DFT results

According to HSE06@PBE, the (11-20) trigonal GaAl2PAs2 surface in P3m1 (5.9 Å thick film) has a calculated Eg^dir of 1.118 eV.
At the PBE0@PBE level, the (010) orthorhombic Al3AsSb2 surface in Imm2 (6.3 Å thick film) shows a calculated Eg^dir of 1.518 eV.
At the GGA-PBE level, the (010) surface of monoclinic Pb2O3 (lead sesquioxide) in P2_1/c (8.6 Å thick film) shows a calculated Eg^dir of 1.106 eV.
At the r2SCAN meta-GGA level, trigonal In6SbAs2P3 in P31m shows a calculated Eg^dir of 0.271 eV.